| Formula | System | Theory | Remark | Result |
|---|---|---|---|---|
| reaction Ru(Me-amd)2(CO)2* → Ru(Me-amd)(CO)2* + Me-amd* on Ru(0001) | Me-amd: N,N'-dimethylacetamidinate | RPBE//rev-vdW-DF2 | this method puts whole depositions too far uphill | ΔE_r (each adsorbed species calculated separately) -1.39 eV |
| reaction Mo(CH3)Cp2Cl* + H* → MoCp2Cl* + CH4* on Mo(110) | - | RPBE//rev-vdW-DF2 | this method puts whole depositions too far uphill | ΔE_r (each adsorbed species calculated separately) -0.11 eV |
| amorphous InGaZnO4 | reaction Ga-O + HF → Ga-F + H-O of one molecule with one Ga-O bond, at one 1.89 Å bond picked for a low product, with the attacked Ga bonded to 5 O, and the leaving O to 2 Ga and 1 Zn at angles of 96° and 149° to the bond | r²SCAN on r²SCAN+rVV10 geometries | the same calculation in r2SCAN+rVV10 missed its lab check on reaction energies; a learned potential made the glass; other bonds change too; the search is unsure in glasses with a metal; the molecule falls apart with no barrier; the attacked bond doesn't fully break | overall reaction energy from the free gas molecule and guest-free glass to the product (negative if downhill) -1.29 eV |
| elementary step Al(C2H5)3* + RhF6* → Al(C2H5)3F* + RhF5* on Al/Rh-terminated RhAl(110) | - | optB88-vdW//rev-vdW-DF2 | this method puts whole depositions too far uphill; a bond is so stretched that an adsorbate may be little more than its pieces | ΔE_r (each adsorbed species calculated separately) -3.85 eV |
| MoSi2(10-11) surface reaction CH3N* → CH2N* + H* (hexagonal crystal structure, Si-terminated slab) | - | RPBE//rev-vdW-DF2 | not checked against measurements | ΔE_r (each adsorbed species calculated separately) 0.52 eV |
| amorphous Si3N4 with 4.3 F and 4.3 NH per nm² | reaction N-H* + HfCp(NMe2)3 → N-Hf(C5H5)(NMe2)2* + HNMe2 (HfCp(NMe2)3 = (cyclopentadienyl)tris(dimethylamido)hafnium), 1.16 nm² cell | rev-vdW-DF2//r²SCAN+rVV10 | not checked against measurements; its edge-sharing tetrahedra may be unusually reactive; one patch of a glass that a learned potential made; other bonds change too; the slab has a lower form | energy change of reaction from isolated reactants to adsorbed products -1.30 eV; overall energy change of reaction from isolated reactants to isolated products -0.52 eV; gaseous product desorption energy 0.79 eV |
| cleavage of cyclo[C(CH2CH3)(SiI)CHCHCHCH]* into (EtCp)* and SiI* on the Ru/Si-terminated (110) facet of RuSi (structure type CsCl) | - | rev-vdW-DF2 | not checked against measurements | ΔE_r (each adsorbed species calculated separately) 0.09 eV |
| otherwise hydrogen-terminated AlN(0001) 2×2 surface with nitrogen adatoms | reaction Cl* + H* → HCl(g) (recombinative desorption) at an adatom and the nearest rest atom (N-H and Al-Cl), 1.00 nm² cell | ωB97M-V//r²SCAN+rVV10 | not checked against measurements | ΔE to the non-interacting products (reaction energy) 5.03 eV |
| H2O(a) + O(a) → 2 OH(a) step at the rhodium (211) surface | - | rev-vdW-DF2 | not checked against measurements | ΔE_r (each adsorbed species calculated separately) -0.60 eV |
| the reaction Al(CH3)I* → AlI* + CH3* on Al-terminated Al3Ti(110) | - | optB88-vdW//rev-vdW-DF2 | this method puts whole depositions too far uphill | ΔE_r (each adsorbed species calculated separately) 0.49 eV |
| Zr2Al2O7 glass | reaction Zr-O + HF → Zr-F + H-O of one molecule with one Zr-O bond, at one 2.12 Å bond picked for a low transition state, with the attacked Zr bonded to 6 O, and the leaving O to 2 Al and 1 Zr at angles of 108° and 130° to the bond | rev-vdW-DF2 on r²SCAN+rVV10 geometries | the same calculation in r2SCAN+rVV10 missed its lab check on reaction energies; a learned potential made the glass; other bonds change too; the search is unsure in glasses with a metal; the molecule falls apart with no barrier; the attacked bond doesn't fully break | overall reaction energy from the free gas molecule and guest-free glass to the product (negative if downhill) -0.81 eV |
| reaction EtCpH* → (EtCp)* + H* on Al/Co-terminated CoAl(110) | EtCpH: 1-ethylcyclopentadiene | r²SCAN+rVV10//rev-vdW-DF2 | not checked against measurements; the slab's lower magnetic state isn't used | ΔE_r (each adsorbed species calculated separately) -0.15 eV |
| C-H bond scission in adsorbed CH to give C* + H* on Al/Sc-terminated Al3Sc(111) | - | r²SCAN+rVV10//rev-vdW-DF2 | not checked against measurements; an adsorbed atom has sunk below the surface | ΔE_r (each adsorbed species calculated separately) -0.31 eV |
| amorphous HfO2 with 6.7 OH per nm² | reaction [C2H5O]* + HfCl4 → Cl* + [C2H5O]HfCl3 at a full inhibitor layer of ethanol (bound by EtOH + OH* → C2H5O* + H2O; 5.9 per nm²), 1.19 nm² cell | optB88-vdW//r²SCAN+rVV10 | not checked against measurements; one patch of a glass that a learned potential made | overall energy change of reaction from isolated reactants to isolated products -0.24 eV |
| decomposition of adsorbed SiOC(CF3)(CHC(CF3)(O)) to adsorbed hexafluoroacetylacetonate and an adsorbed silicon atom on Ir(211) | hfac: hexafluoroacetylacetonate | optB88-vdW//rev-vdW-DF2 | not checked against measurements | ΔE_r (each adsorbed species calculated separately) 0.32 eV |
| OH-covered Cu2O(100) (5.6 bridging OH per nm²), a model for native Cu oxide | reaction Ru(tmm)(CO)3 → Ru(tmm)(CO)2* + CO (Ru(tmm)(CO)3 = tricarbonyl(trimethylenemethane)ruthenium) at a full inhibitor layer of 3-hexyne (bound by hexyne + H* → C6H11*; 2.8 per nm²), 1.43 nm² cell | HSE06-D3(BJ)//r²SCAN+rVV10 | not checked against measurements; the separated products may be too high | overall energy change of reaction from isolated reactants to isolated products 2.03 eV |
| bond scission in Mo(NH)(CO)3* to give Mo(NH)(CO)2* and CO* on a β-Mo2N(001) slab terminated by Mo and N atoms | - | r²SCAN+rVV10//rev-vdW-DF2 | this method puts whole depositions too far uphill | ΔE_r (each adsorbed species calculated separately) -0.21 eV |
| ZnF2 surface with (110) orientation | ligand transfer F* + AlCl(CH3)2 → Cl* + AlF(CH3)2, which hands Cl to a top Zn atom (originally bonded to 5 F), 1.65 nm² cell | RPBE//r²SCAN+rVV10 | not checked against measurements; the product has a lower form | ΔE_r from isolated reactants to desorbed products 0.23 eV; energy change on desorption of the gaseous product 0.16 eV |
| the reaction CH3C(CH2)CH3* → CH3C(CH2)CH2* + H* on Si-terminated tetragonal WSi2(112) | - | r²SCAN+rVV10//rev-vdW-DF2 | not checked against measurements | ΔE_r (each adsorbed species calculated separately) -0.39 eV |
| OH-terminated amorphous Al2O3 (7.2 OH nm⁻²) | reaction O-H* + GeCl4 → O-GeCl3* + HCl, 1.11 nm² cell | optB88-vdW//r²SCAN+rVV10 | not checked against measurements; one patch of a glass that a learned potential made; the slab has a lower form | energy change of reaction from isolated reactants to adsorbed products -0.85 eV; overall energy change of reaction from isolated reactants to isolated products -0.39 eV; gaseous product desorption energy 0.46 eV |
| Si(001) 2×1 surface without co-adsorbates | reaction GeH3* → GeH2* + H* (decomposition of an adsorbed fragment; the group's H moves to a surface Si atom that is three or more bonds from its site, and its Ge atom bonds to a surface Si atom that is two bonds from its site) at the two atoms of one dimer (Si-GeH3 and Si-H), 2.36 nm² cell | rev-vdW-DF2//r²SCAN+rVV10 | not checked against measurements | E_rxn to the product, at the best site located -0.94 eV |
| ZrO2 glass | reaction Zr-O + H2 → Zr-H + H-O of one molecule with one Zr-O bond, at one 2.16 Å bond picked for a low product, with the attacked Zr bonded to 6 O, and the leaving O to 3 Zr at angles of 101° and 102° to the bond | r²SCAN on r²SCAN+rVV10 geometries | the same calculation in r2SCAN+rVV10 missed its lab check on reaction energies; a learned potential made the glass; other bonds change too; the search is unsure in glasses with a metal; the attacked bond doesn't fully break; includes a lasting rearrangement of the glass | overall reaction energy from the free gas molecule and guest-free glass to the product (negative if downhill) 0.52 eV |
| methylated a-SiO2 slab modeling SiOCH, bearing 2.8 Si-CH3 groups and 1.4 OH groups per nm² | reaction O-H* + MoO2Br2 → O-MoO2Br* + HBr, 1.45 nm² cell | ωB97M-V//r²SCAN+rVV10 | not checked against measurements; one patch of a glass that a learned potential made; the slab may have a lower form | energy change of reaction from isolated reactants to adsorbed products -0.40 eV; overall energy change of reaction from isolated reactants to isolated products -0.09 eV; gaseous product desorption energy 0.31 eV |
| hydroxylated MgO(111), 13.1 bridging OH/nm² | reaction O-H* + O-Mg(C5H5)* → (O)2Mg* + CpH (later ligand exchange; following O-H* + MgCp2 → O-Mg(C5H5)* + CpH; the grafted Mg is bonded to one O and two OH of the surface), 0.91 nm² cell | HSE06-D3(BJ)//r²SCAN+rVV10 | not checked against measurements | ΔE to the non-interacting products (reaction energy) 2.80 eV |
| clean TiN (100) facet | reaction Ru(C6H6)(chd) → Ru(chd)* + C6H6* (and then C6H6 leaves to the gas; Ru(C6H6)(chd) = (benzene)(1,3-cyclohexadiene)ruthenium), 1.16 nm² cell | optB88-vdW//r²SCAN+rVV10 | not checked against measurements | energy change of reaction from isolated reactants to adsorbed products -1.92 eV; overall energy change of reaction from isolated reactants to isolated products -1.03 eV; gaseous product desorption energy 0.89 eV |
| the reaction AlH3Br* → AlH3* + Br* on Al-terminated Al3Ta(110) | - | RPBE//rev-vdW-DF2 | this method puts whole depositions too far uphill | ΔE_r (each adsorbed species calculated separately) -0.13 eV |
| reaction AlH(acac)* → Al(acac)* + H* on Ni(111) | acac: acetylacetonate | rev-vdW-DF2 | this method puts whole depositions too far uphill | ΔE_r (each adsorbed species calculated separately) -0.19 eV |
| surface reaction CHCHCHC(C)C_ads → CHCHCH_ads + CCC_ads at the Ni/Si-terminated (111) surface of NiSi | - | optB88-vdW//rev-vdW-DF2 | not checked against measurements | ΔE_r (each adsorbed species calculated separately) -0.57 eV |
| Y2Si2O7 glass | reaction Y-O + H2O → Y-OH + H-O of one molecule with one Y-O bond, at one 2.39 Å bond picked for a low transition state, with the attacked Y bonded to 8 O, and the leaving O to 1 Si and 2 Y at angles of 92° and 112° to the bond | PBE0-D3(BJ) on r²SCAN+rVV10 geometries | the same calculation in r2SCAN+rVV10 missed its lab check on reaction energies; a learned potential made the glass; other bonds change too; the search is unsure in glasses with a metal; the molecule falls apart with no barrier | overall reaction energy from the free gas molecule and guest-free glass to the product (negative if downhill) -1.28 eV |
| clean (110) facet of W | reaction MoOF4 → MoF4* + O* at a full inhibitor layer of bis(dimethylamino)dimethylsilane (bound by SiMe2(NMe2)2 → SiC4H12N* + C2H6N*; 1.3 per nm²), 1.48 nm² cell | r²SCAN+rVV10 | not checked against measurements | energy change of reaction from isolated reactants to adsorbed products -3.37 eV |
| reaction SiBr* + H* → HBr* + Si* on Si-terminated C49-TiSi2(021) (axes a < c < b) | - | r²SCAN+rVV10//rev-vdW-DF2 | not checked against measurements | ΔE_r (each adsorbed species calculated separately) 1.68 eV |
| SiClF2(a) → SiClF(a) + F(a) on the Si-terminated (110) face of Mo5Si3 | - | RPBE//rev-vdW-DF2 | not checked against measurements | ΔE_r (each adsorbed species calculated separately) -0.02 eV |